{"formula": "orthorhombic MgHF", "sg": "Cmmm, no. 65", "xc": "PET-MAD-S 1.6 (machine-learned potential)", "energy relative to the Pmn21 order [meV/atom]": -1.089}
{"formula": "orthorhombic CZTS", "sg": "Pmc2_1, no. 26", "xc": "PET-OMat-S+D3(BJ) (machine-learned potential)", "energy relative to the Pmn21 order [meV/atom]": 35.14}
{"formula": "monoclinic SnSSe", "sg": "Pm, no. 6", "xc": "MS0", "remark": "doubtful: it includes the strain energy of another functional's geometry", "energy relative to the Pmn21 order [meV/atom]": 4.132}
{"formula": "monoclinic Li2SOH2", "sg": "Pm, no. 6", "xc": "DFT-r2SCAN", "energy relative to the Pmn21 order [meV/atom]": 29.12}
{"formula": "Zn4SSe3", "sg": "Pc", "xc": "DFT-PBEsol", "energy relative to the Pmn21 order [meV/atom]": 1.906}
{"formula": "orthorhombic silver indium sulfide", "sg": "Amm2, no. 38", "xc": "DFT-PBEsol", "energy relative to the Pmn21 order [meV/atom]": 14.05}
{"formula": "Cd4S3Se", "sg": "Pc", "xc": "DFT-PBEsol", "energy relative to the Pmn21 order [meV/atom]": 1.152}